First-principles data

[DFT-LDA] Sc2ZrIn (I4/mmm) (remark: doubtful: it includes the strain energy of another functional's geometry): enthalpy of formation = -0.28 eV per atom
[r2SCAN meta-GGA] tetragonal aluminum selenide (Al₂Se₃) (I4₁md, tetragonal): enthalpy of formation = -1.00 eV per atom [measured: Al2Se3 (phase not stated): formation enthalpy = -129 kcal/mol (298 K)]